Computed values

According to r²SCAN on PBEsol geometries, randomly placed Al vacancies in CuAl2 (I4/mcm) (6.2 per 100 lattice sites, or 9% of the Al sites) has a density of states at the Fermi level of 0.34 states/(eV atom).

According to r²SCAN on PBEsol geometries, Ni lattice sites left vacant at random in NiSi (Pnma) (c = 6.2/100 per lattice site, or 12% relative to Ni sites only) (remark: a cell changed shape, which a film might not allow) has a density of states at the Fermi level of 0.27 states/(eV atom).

At the RPBE on rescaled r²SCAN geometries level, a freestanding (110) thin film (t = 1.78 nm) of Mo (Im-3m) (8-atomic-layer slab, ordered F adsorption on the top side at a coverage of 7.1 × 10¹⁴ atoms/cm²) shows a density of states at the Fermi level (per atom of the conductor) of 0.722 states/(eV atom).

At the LDA on PBEsol geometries level, randomly placed interstitial H atoms in Ir (Fm-3m) (12.0 per 100 lattice sites) shows a density of states at the Fermi level of 0.83 states/(eV atom).